DFT results

ordered SnTe$_{0.2}$Se$_{0.8}$ in C2/m, No. 12 was studied in r2SCAN+rVV10, where its opaque-surface solar absorptance α$_{sol}$ equals 38 %, its T$_{vis}$ of a 10 nm film equals 9 %, its width of the photon-energy range with hyperbolic dispersion equals 0.00 eV and its average interband ε₂ between 800 and 2500 nm equals 25.
Within hybrid DFT (HSE06), anhydrous oxalic acid in P2$_1$/c, No. 14 is found to have a theoretical band gap E$_g$ of 4.98 eV.